| Crystal | Space group | Case | Theory | Remark | Surface energy per unit area [J m⁻²] |
|---|---|---|---|---|---|
| orthorhombic OsS2 (100) surface | No. 58 | thickness t = 13.5 Å | LDA | doubtful: it includes the strain energy of another functional's geometry | 2.53 |